DFT results

According to hybrid DFT (HSE06), ZrNbSi (space group P-62m) has a theoretical bandgap of 0.0 eV.

According to GW (G₀W₀@r2SCAN), ordered Si₀.₃₇₅Ge₀.₆₂₅ (space group R3m) (+3% biaxial strain in the (0001) plane, other dimensions held) has a theoretical bandgap of 0.7 eV.

At the PBEsol+DMFT level, Nb2CSe2 (space group R-3m) (started as R-3m) shows a theoretical bandgap of 0.0 eV.

According to hybrid DFT (HSE06), Cd2SnS3 (space group C2/m) (C2/m order) has a theoretical bandgap of 0.7 eV.